Computed values

According to LAK ΔSCF on r2SCAN geometries, an O atom (of a hydroxyl; neighbours In at 2.14 Å (which has 6 O), In at 2.25 Å (6 O), In at 2.27 Å (6 O); H at 0.995 Å; 0.99 Å from the defect) at an O vacancy holding two H (charge +2; as one H on metal and a hydroxyl; the missing O was bonded to 1 In and 2 Ga; nearest metals In at 1.8 Å, Ga at 1.8 Å, Ga at 2.7 Å, Ga at 2.9 Å and Ga at 3.5 Å) in amorphous In-Ga-O with In:Ga = 3:1 (remark: a learned potential made the glass; without the cell's charged background, about 0.2 eV higher per unit of positive charge) has an O 1s core-level shift (CLS) from the mean O binding energy in the pristine film of 1.45 eV.